Computed values

HSE06-D3(BJ)//r2SCAN+rVV10 predicts that the reaction O-H* + AlMe2(OiPr) → O-AlMe2* + iPrOH (AlMe2(OiPr) = isopropoxodimethylaluminium) at a full inhibitor layer of acetic acid (bound by AcOH + OH* → C2H3O2* + H2O; 3.4 per nm²) on a-SiO2 with a surface OH coverage of 4.1 per nm² (in-plane cell area 1.45 nm²) (remark: not checked against measurements; one patch of a glass that a learned potential made; the slab has a lower form) has a transition-state energy (relative to the separated reactants) of -0.49 eV, an activation barrier (from the adsorbed state) of 0.95 eV, a reaction energy (from the separated reactants to the adsorbed products) of -1.11 eV and a reaction energy (from the separated reactants to the separated products) of -0.74 eV.